First-principles data

With r2SCAN, we obtain for an O atom (neighbours Ga at 1.85 Å (which has 4 O), Ga at 1.99 Å (5 O), In at 2.23 Å (6 O), In at 2.47 Å (5 O); 3.33 Å from the defect) at an O vacancy (charge +2; the missing O was bonded to 2 Ga and 1 Zn; nearest metals Zn at 2.3 Å, Ga at 2.5 Å, Ga at 2.7 Å, In at 3.3 Å and Ga at 3.8 Å) in amorphous InGaZnO4 with a low mass density of 5.24 g cm⁻³ (remark: such values missed their lab check; a learned potential made the glass; includes a lasting rearrangement of the glass) a ¹⁷O C_Q of -2.83 MHz and an electric field gradient asymmetry parameter of 0.57.